Simulation summary

| compound | case | theory | remark | ²H NMR quadrupolar coupling parameter C_Q [MHz] | quadrupolar asymmetry |
|---|---|---|---|---|---|
| melt-quenched amorphous InGaZnO4 (quench rate 3 K/ps) | H atom (of a hydroxyl; nearest O at 0.979 and 2.00 Å; its O has Ga at 1.94 Å (which has 4 O), Zn at 2.08 Å (4 O), In at 2.46 Å (5 O)) at interstitial H (charge -1; as a hydroxyl; nearest metals Ga at 2.4 Å, In at 2.4 Å, Zn at 2.4 Å, In at 2.7 Å and Ga at 3.4 Å) | DFT (r2SCAN) | such values missed their lab check, which had only other elements; a learned potential made the glass; metals trap two of the electrons, and in HSE06 such forms are almost never as stable as charge +1; includes a lasting rearrangement of the glass | 0.255 | 0.01 |
| amorphous In-Ga-Zn oxide (In:Ga:Zn = 1:3:6) | H atom (of a hydroxyl; nearest O at 1.028 and 1.52 Å; its O has Zn at 2.04 Å (which has 5 O), Zn at 2.09 Å (4 O), In at 2.15 Å (6 O)) at interstitial H (charge +1; as a hydroxyl; nearest metals Zn at 2.5 Å, Zn at 2.7 Å, In at 2.7 Å, Zn at 2.7 Å and Ga at 2.8 Å) | DFT (r2SCAN) | such values missed their lab check, which had only other elements; a learned potential made the glass; includes a lasting rearrangement of the glass | 0.138 | 0.08 |
| amorphous InGaZnO_x (In/Ga/Zn molar ratio 3/1/2) | H atom (neighbours In at 1.87 Å (which has 4 O), In at 2.10 Å (4 O); nearest O at 2.91 and 2.93 Å) at an O vacancy holding one H (charge +1; as H on metal; the missing O was bonded to 3 In; nearest metals In at 2.1 Å, In at 2.2 Å, In at 2.6 Å, Zn at 3.3 Å and Zn at 3.5 Å) | HSE06 on r2SCAN geometries | such values missed their lab check, which had only other elements; a learned potential made the glass | 0.052 | 0.15 |
| amorphous InGaZnO_x (In/Ga/Zn molar ratio 2/2/1) | H atom (of a hydroxyl; nearest O at 0.977 and 1.77 Å; its O has Zn at 1.99 Å (which has 4 O), Ga at 2.05 Å (5 O), In at 2.24 Å (4 O)) at interstitial H (charge -1; as a hydroxyl; nearest metals Ga at 2.3 Å, In at 2.4 Å, In at 2.4 Å, Zn at 2.5 Å and Ga at 2.5 Å) | HSE06 on r2SCAN geometries | such values missed their lab check, which had only other elements; a learned potential made the glass; it may ionize in a larger cell; metals trap two of the electrons, and in HSE06 such forms are almost never as stable as charge +1 | 0.240 | 0.05 |
| amorphous InGaZnO_x (In/Ga/Zn molar ratio 4/1/1) | H atom (neighbours In at 1.85 Å (which has 5 O), In at 1.91 Å (5 O); nearest O at 2.56 and 2.64 Å) at interstitial H (charge -1; as H on metal; nearest metals In at 1.8 Å, In at 1.9 Å, Zn at 3.1 Å, In at 3.3 Å and Ga at 3.3 Å) | DFT (r2SCAN) | such values missed their lab check, which had only other elements; a learned potential made the glass; usually not the lowest form at this charge | 0.074 | 0.05 |
| amorphous In-Ga-Zn oxide (In:Ga:Zn = 1:3:2) | H atom (neighbours In at 1.80 Å (which has 4 O), Zn at 1.98 Å (5 O); nearest O at 2.50 and 2.56 Å) at interstitial H (charge -1; as H on metal; nearest metals In at 1.8 Å, Zn at 2.0 Å, In at 2.8 Å, Ga at 2.9 Å and Zn at 3.2 Å) | HSE06 on r2SCAN geometries | such values missed their lab check, which had only other elements; a learned potential made the glass; usually not the lowest form at this charge | 0.045 | 0.48 |
| In-Ga-O in the amorphous phase (In:Ga at. ratio 3:1) | H atom (neighbours In at 1.84 Å (which has 6 O), In at 2.00 Å (5 O); nearest O at 2.33 and 2.49 Å) at interstitial H (charge -1; as H on metal; nearest metals In at 1.8 Å, In at 2.0 Å, Ga at 2.8 Å, In at 3.0 Å and Ga at 3.7 Å) | DFT (r2SCAN) | such values missed their lab check, which had only other elements; a learned potential made the glass; usually not the lowest form at this charge | 0.049 | 0.47 |
| amorphous In-Ga-Zn oxide (In:Ga:Zn = 3:1:1) | H atom (of a hydroxyl; nearest O at 0.982 and 1.79 Å; its O has Zn at 2.07 Å (which has 5 O), Zn at 2.24 Å (4 O), In at 2.27 Å (6 O)) at interstitial H (charge -1; as a hydroxyl; nearest metals Zn at 2.3 Å, Zn at 2.4 Å, Ga at 2.5 Å, Ga at 2.6 Å and In at 2.6 Å) | LAK on r2SCAN geometries | such values missed their lab check, which had only other elements; a learned potential made the glass; it may ionize in a larger cell; metals trap two of the electrons, and in HSE06 such forms are almost never as stable as charge +1 | 0.237 | 0.06 |
| amorphous InGaZnO_x (In/Ga/Zn molar ratio 1/1/2) | H atom (neighbours Ga at 1.60 Å (which has 3 O), Ga at 1.82 Å (4 O), Zn at 2.24 Å (4 O); nearest O at 2.47 and 2.74 Å) at an O vacancy holding one H (charge +1; as H on metal; the missing O was bonded to 2 Ga and 1 Zn; nearest metals Ga at 1.7 Å, Ga at 1.9 Å, Zn at 2.0 Å, In at 3.2 Å and Zn at 3.4 Å) | LAK on r2SCAN geometries | such values missed their lab check, which had only other elements; a learned potential made the glass | 0.085 | 0.33 |
| amorphous InGaZnO_x (In/Ga/Zn molar ratio 10/1/1) | H atom (neighbours In at 1.80 Å (which has 4 O), In at 2.12 Å (5 O); nearest O at 2.27 and 2.66 Å) at an O vacancy holding one H (charge -1; as H on metal; the missing O was bonded to 4 In; nearest metals In at 1.7 Å, In at 1.9 Å, In at 2.2 Å, In at 3.1 Å and In at 3.7 Å) | DFT (r2SCAN) | such values missed their lab check, which had only other elements; a learned potential made the glass; it may ionize in a larger cell; metals trap two of the electrons, and in HSE06 such forms are almost never as stable as charge +1 | 0.064 | 0.10 |
| In-Zn-O in the amorphous phase (In:Zn at. ratio 1:3) | H atom (neighbours Zn at 1.61 Å (which has 3 O), Zn at 1.66 Å (3 O); nearest O at 2.66 and 2.69 Å) at an O vacancy holding one H (charge +1; as H on metal; the missing O was bonded to 1 In and 3 Zn; nearest metals Zn at 1.7 Å, In at 2.1 Å, Zn at 2.2 Å, Zn at 2.5 Å and Zn at 3.1 Å) | LAK on r2SCAN geometries | such values missed their lab check, which had only other elements; a learned potential made the glass | 0.092 | 0.09 |
| In-Ga-O in the amorphous phase (In:Ga at. ratio 1:2) | H atom (neighbours Ga at 1.79 Å (which has 3 O), In at 1.79 Å (5 O); nearest O at 2.50 and 2.50 Å) at an O vacancy holding one H (charge -1; as H on metal; the missing O was bonded to 2 In and 1 Ga; nearest metals Ga at 1.5 Å, In at 2.0 Å, In at 2.4 Å, Ga at 3.0 Å and Ga at 3.4 Å) | LAK on r2SCAN geometries | such values missed their lab check, which had only other elements; a learned potential made the glass; metals trap two of the electrons, and in HSE06 such forms are almost never as stable as charge +1 | 0.086 | 0.03 |
| Ga-Zn-O in the amorphous phase (Ga:Zn at. ratio 5:1) | H atom (of a hydroxyl; nearest O at 0.979 and 1.90 Å; its O has Ga at 1.82 Å (which has 4 O), Ga at 1.97 Å (6 O)) at interstitial H (charge +1; as a hydroxyl; nearest metals Ga at 2.3 Å, Ga at 2.4 Å, Ga at 2.5 Å, Ga at 2.5 Å and Ga at 3.1 Å) | LAK on r2SCAN geometries | such values missed their lab check, which had only other elements; a learned potential made the glass | 0.240 | 0.11 |
| Ga-Zn-O in the amorphous phase (Ga:Zn at. ratio 1:2) | H atom (of a hydroxyl; nearest O at 0.972 and 2.23 Å; its O has Zn at 2.03 Å (which has 4 O), Zn at 2.12 Å (4 O), Zn at 2.13 Å (4 O)) at interstitial H (charge +1; as a hydroxyl; nearest metals Zn at 2.5 Å, Zn at 2.5 Å, Zn at 2.5 Å, Zn at 2.9 Å and Ga at 2.9 Å) | HSE06 on r2SCAN geometries | such values missed their lab check, which had only other elements; a learned potential made the glass | 0.282 | 0.03 |
| amorphous InGaZnO_x (In/Ga/Zn molar ratio 5/1/3) | H atom (neighbours In at 1.85 Å (which has 5 O), Zn at 1.90 Å (4 O); nearest O at 2.62 and 2.69 Å) at an O vacancy holding one H (charge -1; as H on metal; the missing O was bonded to 3 In and 1 Zn; nearest metals In at 1.7 Å, Zn at 2.1 Å, In at 2.5 Å, In at 2.6 Å and In at 3.4 Å) | LAK on r2SCAN geometries | such values missed their lab check, which had only other elements; a learned potential made the glass; it may ionize in a larger cell; metals trap two of the electrons, and in HSE06 such forms are almost never as stable as charge +1 | 0.036 | 0.65 |
| In-Ga-O in the amorphous phase (In:Ga at. ratio 1:5) | H atom (neighbours Ga at 1.60 Å (which has 4 O); nearest O at 2.48 and 2.54 Å) at interstitial H (charge -1; as H on metal; nearest metals Ga at 1.6 Å, In at 2.5 Å, Ga at 3.0 Å, Ga at 3.2 Å and Ga at 3.5 Å) | HSE06 on r2SCAN geometries | such values missed their lab check, which had only other elements; a learned potential made the glass; usually not the lowest form at this charge | 0.064 | 0.25 |